Calculated properties

compound & space group & case & functional & ΔE$_{sub}$ [eV] \\
\hline
cubic yttrium(III) oxide & - & $\mathrm{Pd_{Y}}$ (site 1 of 2), 1 out of 16 & r2SCAN meta-GGA & 9.51 \\
orthorhombic YNiGe & Pnma & $\mathrm{Ta_{Y}}$, 1 out of 8 & PET-OMat-S (machine-learned potential) & 1.60 \\
monoclinic Ba$_2$AgB$_2$O$_6$ & C2/m & $\mathrm{Si_{B}}$, 1 out of 6 & HSE06 hybrid DFT & -0.76 \\
Ca2PtAuN & P4/mmm & C substituting for N, 1 in 8 & DFT (PBEsol) & 1.03 \\